DFT results

Formula & Symmetry & System & Method & Remark & Result \\
\hline
Ba$_{3}$SnP$_{3}$ & P2$_{1}$/c, No. 14 & N-for-P substitution (N$_{P}$), Wyck. 4e, frac. coords [0.34, 0.03, 0.08] & r²SCAN+rVV10 with HSE06 band edges & further charges may be stable & transition level above valence band (0/-2) 0.96 eV; transition level below conduction band (0/-2) 0.41 eV \\
Ca$_{6}$Bi$_{2}$AsP & P2$_{1}$/c, No. 14 & C-for-P substitution (C$_{P}$) & r²SCAN+rVV10 with HSE06 band edges & further charges may be stable & transition level above valence band (0/-1) 0.62 eV; transition level below conduction band (0/-1) 0.75 eV \\
NaPrO$_{2}$ & I4$_{1}$/amd, No. 141 & - & r²SCAN with HSE06 band edges & - & p type limit above valence band 0.81 eV; n type limit below conduction band 0.37 eV \\
wurtzite AlSb & P63mc & N on Sb's site & HSE06 hybrid DFT & - & transition level above valence band (0/-1) 1.34 eV; transition level below conduction band (0/-1) 0.29 eV \\